Computed values

Formula; System; Functional; Remark; Result
clean (110)-oriented tungsten surface; one impact of a neutral 25 eV Ar atom, perpendicular impact on a slab at 0 K, lateral offsets of 0.87 Å from an uppermost W and 0.84 Å from W lying 2.1 Å below the top, depth positive below the highest host atom; r2SCAN molecular dynamics; one trajectory, not a mean; "kinetic energy of the slab (at 36.6 fs) 6.48 eV; kinetic energy of the slab (at 45.7 fs) 7.19 eV; kinetic energy of the slab (at 62.5 fs) 4.74 eV; kinetic energy of the slab (at 77.8 fs) 4.54 eV; kinetic energy of the slab (at 85.4 fs) 4.52 eV; kinetic energy of the slab (at 100.5 fs) 3.27 eV"
bare Pt(111); one impact of a neutral 6.8 eV Xe atom, incident at 45° from the normal, on a line that passes 1.40 Å from Pt at the top and 1.12 Å from Pt at the top, slab at 0 K, depths below the host's highest atom, negative above it; r2SCAN molecular dynamics; one trajectory, not a mean; "kinetic energy of the slab (at 128.4 fs) 0.64 eV; kinetic energy of the slab (at 134.2 fs) 0.90 eV; kinetic energy of the slab (at 191.9 fs) 1.09 eV; kinetic energy of the slab (at 246.3 fs) 0.82 eV; kinetic energy of the slab (at 300.4 fs) 1.02 eV; kinetic energy of the slab (at 354.9 fs) 1.56 eV"
bare Mo(110); one impact of a neutral 25 eV Ar atom, incident along the normal, aimed at a point 0.1 Å from the middle of the widest gap between the top atoms, on a line that passes 1.56 Å from Mo at the top and 1.72 Å from Mo at the top, slab at 0 K, depths below the host's highest atom, negative above it; r2SCAN molecular dynamics; one trajectory, not a mean; kinetic energy of the slab (at 489.8 fs) 5.98 eV
bare Si(100), with buckled dimers (p(2×2)); one impact of a neutral 25 eV Ar atom, incident along the normal, aimed at a point 0.1 Å from the highest Si atom, on a line that passes 0.10 Å from Si at the top and 1.82 Å from Si 1.4 Å below the top, slab at 0 K, depths below the host's highest atom, negative above it; r2SCAN molecular dynamics; one trajectory, not a mean; kinetic energy of the slab (at 425.1 fs) 5.84 eV
monolayer of MoS2; one impact of a neutral 15 eV Ar atom, incident along the normal, aimed at a point 0.1 Å from the highest Mo atom, on a line that passes 1.77 Å from S at the top and 1.80 Å from S at the top, slab at 0 K, depths below the host's highest atom, negative above it; r2SCAN molecular dynamics; one trajectory, not a mean; "kinetic energy of the slab (at 75.4 fs) 3.35 eV; kinetic energy of the slab (at 93.7 fs) 2.99 eV; kinetic energy of the slab (at 109.1 fs) 6.18 eV; kinetic energy of the slab (at 123.8 fs) 7.19 eV; kinetic energy of the slab (at 166.7 fs) 5.04 eV; kinetic energy of the slab (at 377.2 fs) 4.00 eV"
clean (0001)-oriented ruthenium surface; one impact of a neutral 5 eV F atom, arriving at 90° to the surface plane, directed at a point 0.1 Å from the highest ruthenium atom, line of approach 0.10 Å from top Ru and 1.48 Å from Ru 2.0 Å down from the top, target at 0 K, depths beneath the host's outermost atom, negative toward the vacuum; r2SCAN molecular dynamics; "the total energy wasn't well conserved; one trajectory, not a mean"; "kinetic energy of the slab (at 1.1 fs) 0.00 eV; kinetic energy of the slab (at 8.3 fs) 0.01 eV; kinetic energy of the slab (at 15 fs) 0.01 eV; kinetic energy of the slab (at 20.7 fs) 1.24 eV; kinetic energy of the slab (at 27.4 fs) 3.86 eV; kinetic energy of the slab (at 36.7 fs) 2.32 eV"
clean (111)-oriented copper surface; one impact of a neutral 5 eV H atom, incident at 90° to the surface plane, undeflected path 0.71 Å from one Cu and 1.90 Å from a second, both in the topmost layer, target temperature 0 K, depth increasing inward from the highest host atom; r2SCAN molecular dynamics; "the total energy wasn't well conserved; one trajectory, not a mean; leaves out the loss to the electrons, which may be larger"; "kinetic energy of the slab (at 9.8 fs) 0.14 eV; kinetic energy of the slab (at 11.7 fs) 0.17 eV; kinetic energy of the slab (at 13.5 fs) 0.19 eV; kinetic energy of the slab (at 15.9 fs) 0.26 eV; kinetic energy of the slab (at 17.9 fs) 0.35 eV; kinetic energy of the slab (at 19.6 fs) 0.33 eV"
bare monoclinic HfO2(-111); one impact of a neutral 5 eV F atom, incident along the normal, aimed at a point 0.1 Å from the highest Hf atom, on a line that passes 1.69 Å from O at the top and 0.10 Å from Hf 0.9 Å below the top, slab at 0 K, depths below the host's highest atom, negative above it; r2SCAN molecular dynamics; "the total energy wasn't well conserved; one trajectory, not a mean"; "kinetic energy of the slab (at 49.2 fs) 1.96 eV; kinetic energy of the slab (at 60.7 fs) 1.53 eV; kinetic energy of the slab (at 74.4 fs) 1.12 eV; kinetic energy of the slab (at 115.4 fs) 1.40 eV"